Q: What does DFT-PBEsol give for tetragonal TiSb2 (space group I4/mcm) (+1% (001) biaxial strain) (remark: doubtful)?
A: The phonon resistivity ρph perpendicular to c at T = 300 K is 57.25 μΩ·cm, the phonon-limited resistivity along the c axis at 300 K is 38.26 μΩ·cm, the EPC constant λ is 0.102 and the electron mean free path at 300 K is 16.73 nm.

Task: estimate the SevenNet-l3i5 (machine-learned potential) result for rhombohedral KN3 (space group R-3m).
Answer: lowest zone-center optical phonon frequency (negative if imaginary) 112.2 cm⁻¹

Q: What does mBJ give for w-AlN (under an applied pressure of 1.5 GPa)?
A: The hole conductivity effective mass (directional harmonic mean) is 0.752 m0.

As measured, Ir (Fm-3m) has a resistivity of 5.3 μΩ cm (298 K, near room temperature).
Q: What does DFT-PBEsol give for face-centered cubic Ir?
A: The bulk resistivity at room temperature is 4 μΩ·cm.

Q: What does DFT-PBEsol give for rock-salt CdTe (space group Fm-3m) (remark: doubtful)?
A: The energy difference ΔE with respect to the zincblende phase is 116.2 meV atom⁻¹.

Task: estimate the DFT-PBEsol result for hexagonal VNb3N4 (space group P-6m2).
Answer: lattice parameter a 2.918 Å, c lattice constant 10.79 Å, mass density 8.048 g/cm³ and mean nearest-neighbour (NN) spacing 2.147 Å

Task: estimate the GFN1-xTB (tight binding) result for tetragonal B2NP (space group P-4m2) (-1% (001) biaxial strain).
Answer: volume per atom 9 Å³/atom

Task: estimate the DFT-PBEsol result for NiAs-type SnCu (space group P63/mmc) (+2.4% biaxial strain in the (0001) plane).
Answer: bulk resistivity at room temperature 6 μΩ·cm